{"compound": "rhombohedral indium gallium zinc oxide", "space_group": "#160", "system": "gold at the indium position, ordered model, neutral, 1e20 defects/cm³, averaged over directions", "method": "PBEsol (partly with r²SCAN force constants) + T-matrix and Boltzmann transport", "remark": "the same calculation in r2SCAN missed its lab check; the real, disordered material conducts heat much less well", "k_L (T = 300 K, boundary scattering length 20 nm) [W/m-K]": 4.88, "k_L (T = 300 K, boundary scattering length 100 nm) [W/m-K]": 8.28, "k_L (T = 300 K, boundary scattering length 1000 nm) [W/m-K]": 13.6}
{"compound": "4H-silicon carbide", "system": "cadmium at the carbon position, 4H polytype, hexagonal (h) C site, neutral, 2 unpaired electrons, averaged over directions", "method": "r²SCAN + T-matrix and Boltzmann transport", "remark": "this method missed its lab check; leaves out scattering by the defect's spin or reorientation; rough, as it's largely extrapolated to long waves", "lattice part of the thermal conductivity at 300 K with 1 × 10²¹ defects per cm³ [W/m-K]": 36.4}
{"compound": "wurtzite AlN", "space_group": "P63mc", "system": "Ni on Al's site, charge -1, 2 unpaired electrons, no free-carrier scattering, 1e20 defects/cm³, averaged over directions", "method": "HSE06 (partly with r²SCAN force constants) + T-matrix and Boltzmann transport", "remark": "the same calculation in r2SCAN missed its lab check on dopants that give free carriers; the defect's scattering is probably a little low; leaves out scattering by the defect's spin or reorientation; from a small supercell, whose images affect the defect strongly; the force constants are rough", "lattice thermal conductivity at 300 K with defect scattering from force-constant changes only [W/m-K]": 144}
{"compound": "monoclinic gallium(III) oxide", "system": "beryllium at the gallium position, tetrahedral Ga site, charge +1, no free-carrier scattering, 1e20 defects/cm³, averaged over directions", "method": "HSE06 (partly with r²SCAN force constants) + T-matrix and Boltzmann transport", "remark": "the same calculation in r2SCAN missed its lab check on dopants that give free carriers; the defect's scattering is probably a little low", "k_L (T = 300 K, boundary scattering length 20 nm) [W/m-K]": 4.73, "k_L (T = 300 K, boundary scattering length 100 nm) [W/m-K]": 7.08, "k_L (T = 300 K, boundary scattering length 1000 nm) [W/m-K]": 10.4}